Computed values

When Ag3AuCu2Sn2 (Amm2) ((001) biaxial strain, ε = -2.25%) is calculated with GGA-PBE, the density of states within about 0.2 eV of the Fermi level is 0.260 states/eV per atom and the mean in-plane stress, positive in tension is -1.802 GPa. We ran GGA-PBEsol on GeSi3C (Cm) ((001) biaxial strain, ε = +3%) and found that its density of states within about 0.2 eV of the Fermi level is 0.047 states/eV per atom and its mean in-plane stress, positive in tension is 6.076 GPa. We ran GGA-PBEsol on AgNiAsCl (R3m) (-0.75% biaxial strain in the (0001) plane) and found that its density of states within about 0.2 eV of the Fermi level is 0.645 states/eV per atom, its mean Fermi velocity is 2.871 10⁵ m/s, its energy relative to the unstrained cell is 0.643 meV/atom and its mean in-plane stress, positive in tension is -0.708 GPa. We ran rev-vdW-DF2 on MoReSe3Te (P3m1) and found that its density of states within about 0.2 eV of the Fermi level is 0.575 states/eV per atom and its largest spin moment on one atom is 0.001 μB. We ran GGA-PBEsol on AuIn (P4/mmm) and found that its density of states within about 0.2 eV of the Fermi level is 0.267 states/eV per atom and its mean Fermi velocity is 13.24 10⁵ m/s. We ran rev-vdW-DF2 on GePb2C2 (R3m) and found that its density of states within about 0.2 eV of the Fermi level is 0.281 states/eV per atom. We ran GGA-PBEsol on CSi2 (Imma) and found that its density of states within about 0.2 eV of the Fermi level is 0.292 states/eV per atom. When WSi2 (P4/mmm) (on the lattice of FeSi2) is calculated with GGA-PBEsol, the density of states within about 0.2 eV of the Fermi level is 0.585 states/eV per atom.